Simulation summary

* MgZn₂W₃O₁₂ [R3m, rhombohedral]: PBE volumetric mass density 3.12 g/cm3, energy relative to competing phases -2 meV/atom, cohesive energy Ec 5.81 eV atom⁻¹